With a mean-field microkinetic model on optB88-vdW//rev-vdW-DF2 (worse than guessing on published processes), we obtain for thermal ALD of W on W(110) from W(C6H6)2, then O3, then H2 (doses: 10 Pa for 2 s then 100 Pa for 10 s then 100 Pa for 10 s, with 5 s purges) (remark: this model missed its lab check; the model has no sink for the precursor's carbon, so any that stays limits growth; saturation is unsure, as dense layers rebuild the surface; self-limited growth, with solid W17O47 favoured) a net W deposition per ALD cycle at 300 °C of 1.9 atoms/nm².